Simulation summary

## monoclinic P$_2$Se (space group P2$_1$/m, no. 11), +1.5% biaxial strain in the (001) plane
HSE06+D3(BJ) results
calculated band gap: 0.51 eV